Simulation summary

Calculations on double perovskite LiLa₂TaO₆ with DFT (r2SCAN) yield a DOS effective mass md* of the conduction band of 3.1 m_0, a NC (300 K) of 1.4e+20 per cm³, a gap to the next-higher conduction band of 0.00 eV, a mh of 4.3 m_0, a DOS effective mass m*_DOS (holes) of 12 m_0 and a Nv at 300 K of 1e+21 per cm³.
With r2SCAN+rVV10, we obtain for Bi4InTe7 (P-3m1) a DOS(EF) of 0.33 per eV per atom.
Calculations on NbMnNiPt (Pmmm) with DFT (r2SCAN) yield a platinum 5d occupation number per atom of 8.9 and an occupied Pt 5d band center relative to the Fermi level of -4.45 eV.
With DFT (r2SCAN), we obtain for BaYF₅ (P4/mmm) an avg. Bader charge (Ba) of 1.73 e, an avg. Bader charge (Y) of 2.43 e and an avg. Bader charge (F) of -0.83 e.